{"compound": "monoclinic HNaO", "space_group": "P2₁/m", "system": "F substitutional on O (F_O), under +0.75% of biaxial strain in the (010) plane, 12.5% F", "method": "revPBE", "net μ_spin per cell [μB]": 1, "maximum spin magnetic moment on a single atom [μB]": 0.555}
{"compound": "ordered InP₀.₄As₀.₆", "space_group": "Cm", "system": "neutral As monovacancy (V_As) (site 1 of 3), 30-atom cell", "method": "r2SCAN", "remark": "doubtful", "net μ_spin per cell [μB]": 0.109, "maximum spin magnetic moment on a single atom [μB]": 0.016}
{"compound": "ordered K₀.₅Rb₀.₅H", "space_group": "P4/mmm", "system": "O substitutional on H (O_H), 25% O", "method": "r2SCAN+D3(BJ)", "net μ_spin per cell [μB]": 1, "maximum spin magnetic moment on a single atom [μB]": 0.373}
{"compound": "ordered Mg₀.₄Cd₀.₂Zn₀.₄O", "space_group": "Cm", "system": "neutral O monovacancy (V_O) (next to 4 Mg), 30-atom cell", "method": "LDA", "net μ_spin per cell [μB]": 0.000, "maximum spin magnetic moment on a single atom [μB]": 0.000}
{"compound": "ordered In₀.₅Ga₁.₅O₃", "space_group": "Cm", "system": "N substitutional on O (N_O) (site 1 of 6), 16.7% N", "method": "PBE", "net μ_spin per cell [μB]": 1, "maximum spin magnetic moment on a single atom [μB]": 0.295}
{"compound": "CoF₄Mn", "space_group": "Cmm2", "system": "Cl substitutional on F (Cl_F) (next to 2 Co and 1 Mn), 1 in 16", "method": "LDA+U", "net μ_spin per cell [μB]": 0.000, "maximum spin magnetic moment on a single atom [μB]": 4.667}
{"compound": "Mn₅O₈", "space_group": "C2/m", "system": "neutral Mn self-interstitial (Mnᵢ), 26-atom cell", "method": "PBE", "remark": "doubtful: the moment doesn't fit the electron count, so bands are partly filled on this k-mesh", "net μ_spin per cell [μB]": 2.809, "maximum spin magnetic moment on a single atom [μB]": 3.556}
{"compound": "NaIO2F2", "space_group": "Cmcm", "system": "Hg substituting for Na, 1 in 4", "method": "LAK", "remark": "doubtful", "net μ_spin per cell [μB]": 1}